First-principles data

CH4* → CH3* + H* on Ru/Si-terminated RuSi(110) with the CsCl structure was studied in RPBE//rev-vdW-DF2, where its E_TS − E_IS, with the adsorbed reactant as initial state equals 1.31 eV and its transition-state energy referenced to the vapour-phase reactant equals 1.39 eV.